r²SCAN+rVV10 predicts that Nb3Sn(111) on cubic HfO2(111) has a d_min (film–substrate) of 2.12 Å and an interface dipole barrier of -0.0904 eV.

r²SCAN+rVV10 gives Ti2AlN(0001) on cubic ZrO2(111) a d_min (film–substrate) of 2.01 Å and an interface dipole barrier of 1.34 eV.

r²SCAN+rVV10 predicts that P6222 NbSi2(0001) on Cmce KO(111) has a d_min (film–substrate) of 1.80 Å and an interface dipole barrier of 2.53 eV.

r²SCAN+rVV10 predicts that Ta(110) on Ag2MoO4(110) has a d_min (film–substrate) of 2.02 Å and an interface dipole barrier of 0.101 eV.

r²SCAN+rVV10 predicts that Fm-3m LuS(100) on Pbca PdSe2(001) has a d_min (film–substrate) of 2.73 Å and an interface dipole barrier of -2.23 eV.

r²SCAN+rVV10 gives Ni3P(110) on Zn2V2O7(110), coincidence cell 2 a d_min (film–substrate) of 1.92 Å and an interface dipole barrier of -0.597 eV.

r²SCAN+rVV10 predicts that P-3m1 NiTe2(0001) on P4/nmm LaCuOS(001) has a d_min (film–substrate) of 2.48 Å and an interface dipole barrier of 0.328 eV.

r²SCAN+rVV10 gives Rh(110) on AlInN2(100) [wurtzite (11-20)] a d_min (film–substrate) of 1.89 Å and an interface dipole barrier of 0.473 eV.

r²SCAN+rVV10 gives AlB2-type YSi2(10-10) on BaO(100) a d_min (film–substrate) of 1.84 Å and an interface dipole barrier of 3.64 eV.

r²SCAN+rVV10 gives P63/mmc Pr(0001) on R-3m Ba3V2O8(0001) a d_min (film–substrate) of 2.47 Å and an interface dipole barrier of 2.74 eV.

r²SCAN+rVV10 predicts that Cu(111) on ZrSe2(0001) has a d_min (film–substrate) of 2.38 Å and an interface dipole barrier of -0.350 eV.

r²SCAN+rVV10 gives cubic GaN(110) on B6As(10-11) a d_min (film–substrate) of 1.55 Å and an interface dipole barrier of -1.09 eV.

r²SCAN+rVV10 predicts that CoPt(101) on LaNi2(111) has a d_min (film–substrate) of 2.57 Å and a work function of CoPt minus that of LaNi2 of 1.87 eV.

r²SCAN+rVV10 gives Fe(110) on BeP2(11-1) a d_min (film–substrate) of 2.26 Å and an interface dipole barrier of 0.0271 eV.

r²SCAN+rVV10 gives Al(110) on GeF2(011), coincidence cell 3 a d_min (film–substrate) of 1.70 Å and an interface dipole barrier of -0.258 eV.

r²SCAN+rVV10 predicts that P6/mmm NbB2(11-20) on P3221 SiO2(10-10) has a d_min (film–substrate) of 1.49 Å.

r²SCAN+rVV10 predicts that Cu(111) on Sr4P2O(101), coincidence cell 3 has a d_min (film–substrate) of 2.34 Å and an interface dipole barrier of 3.17 eV.

r²SCAN+rVV10 gives TaO2(100) on MgCN2(01-12) a d_min (film–substrate) of 1.95 Å and an interface dipole barrier of 2.01 eV.

r²SCAN+rVV10 predicts that Fm-3m Au(111) on R-3m Bi2Te2Se(0001), fit 2 has a d_min (film–substrate) of 2.91 Å and an interface dipole barrier of 0.877 eV.

r²SCAN+rVV10 predicts that SrMg(100) on LaCuO2(01-12) has a d_min (film–substrate) of 2.00 Å and an interface dipole barrier of 1.33 eV.

r²SCAN+rVV10 gives Ni3Sn4(001) on ZnSe(100) a d_min (film–substrate) of 2.39 Å and an interface dipole barrier of -0.165 eV.

r²SCAN+rVV10 predicts that P4/mmm Ba2Nb5O9(001) on F-43m InSb(100) has a d_min (film–substrate) of 3.53 Å and an interface dipole barrier of -1.81 eV.

r²SCAN+rVV10 predicts that Yb(110) on CdZnTe2(100) [zincblende (110)] has a d_min (film–substrate) of 3.02 Å and an interface dipole barrier of -0.999 eV.

r²SCAN+rVV10 predicts that Cmcm BaZnOS(010) on Fd-3m Si(111), fit 2 has a d_min (film–substrate) of 2.24 Å.

r²SCAN+rVV10 predicts that Fe(110) on MgF2(100) has a d_min (film–substrate) of 2.11 Å and an interface dipole barrier of 0.241 eV.

r²SCAN+rVV10 predicts that Sc3InN(100) on Ba3SiO5(001) has a d_min (film–substrate) of 1.88 Å and an interface dipole barrier of 3.37 eV.

r²SCAN+rVV10 gives LaZn(110) on AgInTe2(110) a d_min (film–substrate) of 2.54 Å and an interface dipole barrier of -1.13 eV.

r²SCAN+rVV10 predicts that Cmcm ZrSi2(021) on P-3m1 La2O2S(0001) has a d_min (film–substrate) of 1.75 Å and an interface dipole barrier of 2.07 eV.

r²SCAN+rVV10 predicts that Al(100) on BaZnF4(010) has a d_min (film–substrate) of 2.02 Å and an interface dipole barrier of 1.62 eV.

r²SCAN+rVV10 predicts that Mg(10-11) on cubic La2O3(110) has a d_min (film–substrate) of 1.95 Å and an interface dipole barrier of 2.40 eV.

r²SCAN+rVV10 predicts that Zr(10-11) on Ba2ZnO3(001), coincidence cell 3 has a d_min (film–substrate) of 2.00 Å and an interface dipole barrier of 1.98 eV.

r²SCAN+rVV10 predicts that TiN(100) on NdCuS2(110) has a d_min (film–substrate) of 2.47 Å and an interface dipole barrier of -0.283 eV.